r2SCAN run on CaB2HfO6 [R-3c], -3.6% biaxial strain in the (0001) plane finished: energy difference ΔE with respect to the unstrained lattice = 24.83 meV per atom, average in-plane stress (σ_xx + σ_yy)/2 (tensile > 0) = -9.931 GPa
r²SCAN+rVV10 run on Mg6O8Ti [Fm-3m], uniaxially strained by -0.75% along [001] finished: energy difference ΔE with respect to the unstrained lattice = 0.456 meV per atom, σ (uniaxial, tension positive) = -1.772 GPa
PBEsol run on Be4CsP3 [P4/mmm], uniaxially strained by +2% along [100] finished: energy difference ΔE with respect to the unstrained lattice = 2.860 meV per atom, σ (uniaxial, tension positive) = 2.762 GPa
PBEsol run on B20 RuGe [P213], -0.5% uniaxial strain along [110] finished: energy difference ΔE with respect to the unstrained lattice = 0.272 meV per atom, σ (uniaxial, tension positive) = -1.244 GPa
r2SCAN run on L12 Au3Cu, (110) plane strained biaxially by -1% finished: energy difference ΔE with respect to the unstrained lattice = 1.549 meV per atom, average in-plane stress (σ_xx + σ_yy)/2 (tensile > 0) = -1.501 GPa
optB88-vdW run on MgMoN2 [P63/mmc], +3% biaxial strain in (0001), no Poisson relaxation finished: energy difference ΔE with respect to the unstrained lattice = 35.17 meV per atom, average in-plane stress (σ_xx + σ_yy)/2 (tensile > 0) = 17.65 GPa
PET-OMat-S (machine-learned potential) run on LiNi2P2 [I4/mmm], +4.5% biaxial strain in (001), no Poisson relaxation finished: energy difference ΔE with respect to the unstrained lattice = 39.00 meV per atom, average in-plane stress (σ_xx + σ_yy)/2 (tensile > 0) = 9.650 GPa
PBEsol run on AgCuSc2Se4 [I-42m], uniaxially strained by +1.5% along [001] finished: energy difference ΔE with respect to the unstrained lattice = 0.368 meV per atom, σ (uniaxial, tension positive) = 0.321 GPa
PBEsol run on AsO5Ta [P4/nmm], uniaxially strained by -3.6% along [110] finished: energy difference ΔE with respect to the unstrained lattice = 7.761 meV per atom, σ (uniaxial, tension positive) = -5.264 GPa
SevenNet-l3i5 (machine-learned potential) run on AlIn5P4Sb2 [P3m1], uniaxially strained by +1.5% along [1-100], zero transverse strain finished: energy difference ΔE with respect to the unstrained lattice = 1.574 meV per atom, σ (uniaxial, tension positive) = 1.171 GPa
PBEsol run on YSc2InN4 [I4/mmm], +2% uniaxial strain along [110] finished: energy difference ΔE with respect to the unstrained lattice = 4.447 meV per atom, σ (uniaxial, tension positive) = 5.726 GPa
GFN1-xTB (tight binding) run on rock-salt InP [Fm-3m], +0.5% biaxial strain in the (110) plane finished: energy difference ΔE with respect to the unstrained lattice = 0.647 meV per atom, average in-plane stress (σ_xx + σ_yy)/2 (tensile > 0) = 0.910 GPa
r2SCAN run on Mg3O4Zn [Pm-3m], (001) plane strained biaxially by +1% finished: energy difference ΔE with respect to the unstrained lattice = 1.739 meV per atom, average in-plane stress (σ_xx + σ_yy)/2 (tensile > 0) = 3.086 GPa
PBEsol run on Hg4S5Zn [I-4m2], uniaxially strained by -0.5% along [100] finished: energy difference ΔE with respect to the unstrained lattice = 0.095 meV per atom, σ (uniaxial, tension positive) = -0.254 GPa
PBEsol run on lithium oxide [Pnma], uniaxially strained by +1% along [010], zero transverse strain finished: energy difference ΔE with respect to the unstrained lattice = 0.373 meV per atom, σ (uniaxial, tension positive) = 1.556 GPa
TM run on Al2SiTe [I-42d], shear strain of +1.5% between the [001] and [100] directions finished: energy difference ΔE with respect to the unstrained lattice = 0.685 meV per atom, shear stress σ_s = 0.566 GPa